1. As5 Ga1 In5 P1 (space group Cm): r²SCAN mean separation ⟨d⟩ between gallium and its 4 closest neighbors 2.462 Å, mean separation ⟨d⟩ between indium and its 4 closest neighbors 2.627 Å